[optB88-vdW//rev-vdW-DF2] adlayer of dmbd on Al-terminated RuAl(100), 1.61 nm² cell, dmbd: 2,3-dimethylbutadiene (remark: not checked against measurements; at best metastable in rev-vdW-DF2; a forced packing, past saturation): integral adsorption energy per adsorbate at 5.0 nm⁻² (negative if bound) = 0.47 eV